titanium tungsten telluride TiWTe8 in P422; r²SCANh; calculated VBM–CBM gap: 0.00 eV
niobium manganese lead silicide NbMnPb2Si2 in C2/m; SCAN (remark: doubtful: it includes the strain energy of another functional's geometry); ΔEf: 0.24 eV per atom
YNi2B2C in I4/mmm, -2% equibiaxial strain in (001); PET-OMat-S (machine-learned potential); strain energy per atom: 8.019 meV/atom; average in-plane stress (tensile positive): -6.312 GPa
CsCdBr3 in P63/mmc, +1% uniaxial strain along [0001], other dimensions held; DFT (PBEsol); ⟨dNN⟩: 2.980 Å; shortest Cd nearest-neighbour distance: 2.772 Å; longest center-to-vertex distance in the Cd coordination polyhedron: 2.772 Å
potassium bismuth titanium oxide KBiTi2O6 in I-42m; DFT (r2SCAN) (remark: doubtful); hole conductivity effective mass (directional harmonic mean): 1.487 mₑ
Pd8Ge3Si in Pmm2, at 4 GPa; DFT (PBEsol); density of states within about 0.4 eV of the Fermi energy: 0.439 states/eV per atom
SnGeSi4N8 in Pm, +0.5% biaxial strain in the (001) plane; HSE06@PBE; calculated VBM–CBM gap: 3.99 eV
Ca3PSb in Pmm2, -0.75% equibiaxial strain in (010); DFT (PBEsol); lowest q = 0 optical phonon frequency ν_opt (minus sign if imaginary): 64.14 cm^-1
Sr-Zr-Pd-Ga compound SrZrPd4Ga4 in P4mm, -3% equibiaxial strain in (001); DFT (PBE); length of lattice vector a: 4.058 Å; unit-cell parameter c: 11.24 Å; D_calc: 7.923 g/cc; ⟨dNN⟩: 2.617 Å; shortest Sr nearest-neighbour distance: 3.142 Å; longest center-to-vertex distance in the Sr coordination polyhedron: 3.588 Å
In2PAs in P3m1; DFT-LDA; length of lattice vector a: 4.185 Å; unit-cell parameter c: 6.883 Å; D_calc: 5.337 g/cc; ⟨dNN⟩: 2.551 Å
Nb-Mo-Ag-Al compound Nb3Mo3AgAl in Pmm2, uniaxially strained by +1.2% along [010]; DFT (PBEsol); density of states within about 0.2 eV of the Fermi energy: 1.053 states/eV per atom; strain energy per atom: 1.977 meV/atom; uniaxial tensile stress (negative in compression): 3.445 GPa
Sn3Ge3Si4 in Imm2, -0.75% uniaxial strain along [010]; GFN1-xTB (tight binding); strain energy per atom: 0.359 meV/atom; uniaxial tensile stress (negative in compression): -0.566 GPa